Calculated properties

formula	symmetry	case	method	remark	maximum zone-center phonon frequency (no LO-TO splitting) [1/cm]
Cs2SrCdCl6	Fm-3m	-	PET-OMAD-S (machine-learned potential)	without LO-TO splitting	281
Ba4O3	P-43m	+1.2% biaxial strain in the (111) plane	r2SCAN	without LO-TO splitting	323
NbAu4	I4/m	-	HSE06	without LO-TO splitting	164
KIrSe2	P-3m1	-	PBEsol	without LO-TO splitting	222
ordered In0.6Al0.4P0.8Sb0.2	R3m	(0001) biaxial strain, ε = +4.5%	PET-OMAD-S (machine-learned potential)	without LO-TO splitting	421
Zr2N	I41/amd	(001) biaxial strain, ε = +3%	HSEsol	without LO-TO splitting	567
CaGeP2	I-42d	-	r2SCAN	without LO-TO splitting	401
Cs2RbI3	P-3m1	-	MACE-MPA-0 (machine-learned potential)	without LO-TO splitting	78